First-principles data

HSE06 predicts that a H interstitial defect in wurtzite BeO [P63mc] (net magnetization 0 μB (q = +1), 1 μB (q = 0), metastable geometry for q = +1) (remark: one charge is never the lowest (negative U); such energies were too low in their lab check) has a vertical optical ionization energy, electron to the conduction band, initial charge state 0 of 7.76 eV and an Eem^vert (h⁺ capture, initial q = 0) of 1.81 eV.
TASK predicts that the La-decorated O vacancy (2 adjacent Hf replaced with 2 La) in the vicinity of the a-HfO2-on-a-SiO2 interface (2.7 Å from interface 1 on the amorphous HfO2 side) (remark: one site in one model; a metastable level in HSE06; the glass itself may hold the carrier; includes a wider rearrangement of the stack; involves a charge at which the stack's own anions bond to each other; the same calculation in HSE06 missed its lab check) has an ε(+2/+1) − E_VBM, a-HfO2 of 0.68 eV.